Calculated properties

## LaFeSi (P4/nmm, tetragonal)
DFT-PBEsol results
formation energy: -0.6 eV/atom

## C20Br14N4 (P-1, triclinic), P = 3 GPa
r2SCAN+D3(BJ) results
electron effective mass: 1.50 m_e